{"compound": "intermetallic Fe₂WGa", "space_group": "No. 225", "method": "DFT (r2SCAN)", "density [g/cm³]": 11.79, "energy above competing phases [meV/atom]": 119, "cohesive energy [eV/atom]": 5.01, "states at Fermi level [per eV per atom]": 0.40}
{"compound": "Lu₄O₄SeS", "space_group": "No. 13", "method": "DFT (PBE)", "density [g/cm³]": 9.01, "energy above competing phases [meV/atom]": 5, "cohesive energy [eV/atom]": 6.54}
{"compound": "Li₃Ag₂FeCl₈ (lithium silver iron chloride)", "space_group": "No. 12", "method": "r2SCAN+U", "density [g/cm³]": 3.28, "energy above competing phases [meV/atom]": 45}
{"compound": "orthorhombic Cu₂GeSe₃", "method": "DFT (r2SCAN)", "density [g/cm³]": 5.60, "energy above competing phases [meV/atom]": 12, "cohesive energy [eV/atom]": 3.50, "experiment": "density 5.65 g/cm³"}
{"compound": "LiRuIn2", "space_group": "Fm-3m", "method": "DFT (r2SCAN)", "density [g/cm³]": 8.30, "energy above competing phases [meV/atom]": 54, "cohesive energy [eV/atom]": 3.38, "states at Fermi level [per eV per atom]": 0.49}
{"compound": "TlFeP₂O₈", "space_group": "No. 12", "method": "r2SCAN+U", "density [g/cm³]": 5.19, "energy above competing phases [meV/atom]": -9}
{"compound": "Hf₂C (hafnium carbide)", "space_group": "No. 227", "method": "DFT (r2SCAN)", "density [g/cm³]": 12.41, "energy above competing phases [meV/atom]": 8, "cohesive energy [eV/atom]": 7.55, "states at Fermi level [per eV per atom]": 0.32}
{"compound": "defect chalcopyrite HgGa2Te4", "space_group": "I-4", "method": "r2SCAN+rVV10", "density [g/cm³]": 6.34, "energy above competing phases [meV/atom]": -20, "cohesive energy [eV/atom]": 2.75, "experiment": "density 6.42 g/cm³ (tetragonal defect chalcopyrite type, directly measured density)"}
{"compound": "VCr6Al", "space_group": "P4/mmm", "method": "DFT (PBE)", "density [g/cm³]": 6.54, "energy above competing phases [meV/atom]": 71, "cohesive energy [eV/atom]": 4.20, "states at Fermi level [per eV per atom]": 0.74}
{"compound": "FeMo₂O₄ (iron molybdenum oxide)", "space_group": "No. 141", "method": "r2SCAN+U", "density [g/cm³]": 6.08, "energy above competing phases [meV/atom]": -11}
{"compound": "Cs₅S₂Cl", "space_group": "No. 33", "method": "r2SCAN+rVV10", "density [g/cm³]": 4.00, "cohesive energy [eV/atom]": 2.93}
{"compound": "CsFe2F6", "space_group": "Fd-3m", "method": "DFT (r2SCAN)", "density [g/cm³]": 4.14, "cohesive energy [eV/atom]": 4.43, "states at Fermi level [per eV per atom]": 0.45}
{"compound": "intermetallic MnCo₄Al₃", "space_group": "No. 229", "method": "DFT (r2SCAN)", "density [g/cm³]": 6.82, "energy above competing phases [meV/atom]": 22, "cohesive energy [eV/atom]": 4.54, "states at Fermi level [per eV per atom]": 0.44}
{"compound": "Rb6(O2)Br4", "space_group": "C2/c", "method": "r2SCAN+rVV10", "density [g/cm³]": 3.54, "cohesive energy [eV/atom]": 3.09}
{"compound": "InTa₃O₉ (indium tantalum oxide)", "space_group": "No. 2", "method": "DFT (r2SCAN)", "density [g/cm³]": 8.47, "energy above competing phases [meV/atom]": 21, "cohesive energy [eV/atom]": 6.84}
{"compound": "Na2Mg2OS2", "space_group": "I4/mmm", "method": "r2SCAN+rVV10", "density [g/cm³]": 2.53, "cohesive energy [eV/atom]": 3.99}
{"compound": "CsTl₂NbS₄ (cesium thallium niobium sulfide)", "space_group": "No. 121", "method": "r2SCAN+rVV10", "density [g/cm³]": 5.19, "energy above competing phases [meV/atom]": 19, "cohesive energy [eV/atom]": 4.07}
{"compound": "KCuFe2O4", "space_group": "C2", "method": "DFT (r2SCAN)", "density [g/cm³]": 3.64, "energy above competing phases [meV/atom]": 33, "cohesive energy [eV/atom]": 4.67}
{"compound": "KY₂CuS₄ (potassium yttrium copper sulfide)", "space_group": "No. 63", "method": "DFT (r2SCAN)", "density [g/cm³]": 3.73, "energy above competing phases [meV/atom]": -23, "cohesive energy [eV/atom]": 5.03}
{"compound": "EuYO₃ (europium yttrium oxide)", "space_group": "No. 156", "method": "DFT (r2SCAN)", "density [g/cm³]": 6.87, "energy above competing phases [meV/atom]": 42, "cohesive energy [eV/atom]": 6.43}
{"compound": "UThSb₂As₂", "space_group": "No. 139", "method": "r2SCAN+rVV10", "density [g/cm³]": 9.33, "energy above competing phases [meV/atom]": 25, "cohesive energy [eV/atom]": 4.95, "states at Fermi level [per eV per atom]": 0.26}
{"compound": "Ti2Ni", "space_group": "I4/mcm", "method": "DFT (r2SCAN)", "density [g/cm³]": 5.82, "energy above competing phases [meV/atom]": 25, "cohesive energy [eV/atom]": 4.93, "states at Fermi level [per eV per atom]": 1.18}
{"compound": "Mn2AsCl", "space_group": "P-3m1", "method": "r2SCAN+U+rVV10", "density [g/cm³]": 3.84, "states at Fermi level [per eV per atom]": 0.031}
{"compound": "intermetallic Ce₃Tl", "space_group": "No. 221", "method": "DFT (PBE)", "density [g/cm³]": 9.06, "energy above competing phases [meV/atom]": -2, "cohesive energy [eV/atom]": 3.91, "states at Fermi level [per eV per atom]": 2.93}
{"compound": "SrRa₂TeO₆", "space_group": "No. 87", "method": "DFT (PBEsol)", "density [g/cm³]": 7.84}
{"compound": "P2NH3F2", "space_group": "Cc", "method": "r2SCAN+D3", "density [g/cm³]": 1.79}
{"compound": "IrSeI", "space_group": "P21/c", "system": "no spin", "method": "optB86b-vdW", "density [g/cm³]": 9.46, "states at Fermi level [per eV per atom]": 0.313}
{"compound": "KPrO₂ (potassium praseodymium oxide)", "space_group": "No. 166", "method": "hybrid DFT (HSE06)", "density [g/cm³]": 4.84, "energy above competing phases [meV/atom]": -108}
{"compound": "Ni₄AlSi (nickel aluminum silicide)", "space_group": "No. 26", "method": "DFT (r2SCAN)", "density [g/cm³]": 7.36, "energy above competing phases [meV/atom]": -5, "cohesive energy [eV/atom]": 5.01, "states at Fermi level [per eV per atom]": 0.34}
{"compound": "cementite-type Pd₃P", "method": "DFT (PBE)", "density [g/cm³]": 9.72, "energy above competing phases [meV/atom]": -51, "cohesive energy [eV/atom]": 4.15, "states at Fermi level [per eV per atom]": 0.36, "experiment": "density 10.275 g/cm³ (x-ray)"}
{"compound": "CsMgH₃ (cesium magnesium hydride)", "space_group": "No. 59", "method": "DFT (r2SCAN)", "density [g/cm³]": 3.07, "energy above competing phases [meV/atom]": -4, "cohesive energy [eV/atom]": 2.22}
{"compound": "CsMgAlSb2", "space_group": "P3m1", "system": "no spin", "method": "r2SCAN+rVV10", "density [g/cm³]": 4.22, "cohesive energy [eV/atom]": 2.91}